DFT results

Task: estimate the r2SCAN result for the (001) SrS$_2$C$_2$N$_2$ surface (C2/c, monoclinic) (top layer N, then C).
Answer: outward relaxation of surface N atoms relative to the slab center -0.20 Å

Task: estimate the HSE06 result for the (010) surface of MnAl2Se2S2 (C2) (ending in half a plane of Al over 2 S, from the bulk band edges).
Answer: E$_{vac}$ − E$_{VBM}$ 7.95 eV

Task: estimate the r²SCAN with HSE06 band edges result for interstitial C in C (Fd-3m).
Answer: luminescence band width at 300 K for capture of an electron by the defect with charge +1 0.34 eV

Task: estimate the HSE06 result for the F self-interstitial ($\mathrm{F_{i}}$) in GaLiK$_2$F$_6$ (Fm-3m, cubic).
Answer: (0/+) level relative to the valence band maximum 1.15 eV, donor ionization energy (0/+) 7.88 eV, acceptor ionization energy (−/0) 3.46 eV and (−/0) level's depth below the conduction band minimum 5.57 eV